Simulation summary

formula & functional & spacing [Å] \\
\hline
Pt(111)/rutile-type SiO2(110) & r²SCAN+rVV10 & 2.01 \\
W(110) on In2O3(0001) (corundum structure) & r²SCAN+rVV10 & 1.92 \\
Ag(001)/ZnF2(100) & r²SCAN+rVV10 & 2.18 \\
Al3Sc(111) on VN(110) (rock salt structure) & r²SCAN+rVV10 & 1.57 \\
Hf(0001) on HfO2(111) (baddeleyite structure) & r²SCAN+rVV10 & 1.33 \\
Ag(111)/Sr-terminated SrHfO3(010) & r²SCAN+rVV10 & 2.69 \\
Ni(001)/corundum-type Al2O3(0001) & r²SCAN+rVV10 & 1.76 \\
Mg(0001)/C49-type TiSi2(111) & r²SCAN+rVV10 & 1.85 \\
Cd(0001)/Hf-terminated SrHfO3(010) & r²SCAN+rVV10 & 2.63 \\
Mg(0001)/AlN(11−20) & r²SCAN+rVV10 & 1.97 \\
Re(0001)/Ta2O5(110) & r²SCAN+rVV10 & 1.94 \\
Au(111)/YF3(001) & r²SCAN+rVV10 & 2.46 \\
RuAl(110)/MoSi2(101) & r²SCAN+rVV10 & 1.87 \\
Ir(001)/HfGeO4(112) & r²SCAN+rVV10 & 1.38 \\
Au(001)/CdF2(111) & r²SCAN+rVV10 & 2.40 \\
Ir(111)/ReO3(110) & r²SCAN+rVV10 & 2.03 \\